Calculated properties

* antifluorite magnesium methanide, (111) face, 9.4 Å thick: SCAN calculated smallest direct gap 0.817 eV